First-principles data

zinc-blende GaP in F-43m, O on P's site next to a vacancy of Ga, charge 0, C3v symmetry, local vibrational mode: the 2nd highest of 2, in a phonon gap by r2SCAN => share of the mode's kinetic energy (on the defect's O) 0.68, share of the mode's kinetic energy (on a Ga 2.00 Å from the defect's O, the highest in share of 3 such) 0.06, share of the mode's kinetic energy (on a Ga 2.00 Å from the defect's O, the 2nd highest in share of 3 such) 0.06, share of the mode's kinetic energy (on a Ga 2.00 Å from the defect's O, the 3rd highest in share of 3 such) 0.06, angle of the motion from a ⟨111⟩ direction (for the defect's O) 0 degrees
wurtzite ZnO in P63mc, complex of a vacancy on the Zn sublattice and Ag incorporated on the Zn sublattice, charge 0, spin 1/2, about Cs symmetry, nucleus: Ag with 4 O at 1.89 to 2.29 Å, part of the defect, 4.58 Å from the atom with the most spin by r2SCAN on HSE06 geometries (remark: transition-metal guests' couplings missed their lab check) => isotropic ¹⁰⁷Ag hyperfine coupling a 0.15 MHz, axial ¹⁰⁷Ag hyperfine coupling b (A∥ = a + 2b) -0.36 MHz
single tantalum adatom at an A-type step, with its square microfacet, on Re(0001) by RPBE => energy at the step's foot relative to the terrace -1.128 eV
rutile SnO2 in P42/mnm, Mg at an interstitial site, defect charge +2, concentration 1e20 cm⁻³, carrier-phonon scattering not included by HSE06 (partly with r2SCAN force constants) + T-matrix and Boltzmann transport (remark: the same calculation in r2SCAN missed its lab check on dopants that give free carriers; the defect's scattering is probably a little low) => mean phonon-defect scattering rate (1.5 THz) 2.3 ns⁻¹, mean phonon-defect scattering rate (2 THz) 9.0 ns⁻¹, mean phonon-defect scattering rate (3 THz) 86 ns⁻¹, mean phonon-defect scattering rate (4 THz) 96 ns⁻¹, mean phonon-defect scattering rate (6 THz) 110 ns⁻¹, mean phonon-defect scattering rate (8 THz) 120 ns⁻¹
the gas-phase protolysis Sn(CH3)Cl3 + HCl → SnCl4 + CH4 by PBE0-D3(BJ)//ωB97X-D3(BJ) => reaction enthalpy at 298 K -67.9 kJ/mol
Sn(NMe2)4 adsorbed on Si(100)-(2×1), with one NH2 and one H on each dimer, and every NH2 on the same side of the row, associative (non-dissociative) adsorption at 0.85 nm⁻² by HSE06-D3//r2SCAN+rVV10 (remark: not checked against measurements) => adsorption energy (negative if bound) -0.85 eV
bulk LaCl3 in P63/m, etch reaction LaCl3(s) + 2 CH3OH(g) → LaCl(OCH3)2(g) + 2 HCl(g) by r2SCAN+rVV10 => overall reaction energy per atom removed 4.53 eV
In-Ga-Zn oxide (amorphous, 3:2:1 metal atomic ratio), O atom (bonded to 1 In and 2 Ga at 1.82 to 2.25 Å), no defects, quench #5 by r2SCAN (remark: such values missed their lab check; a learned potential made the glass) => quadrupole coupling C_Q of ¹⁷O 5.37 MHz, field-gradient asymmetry η 0.48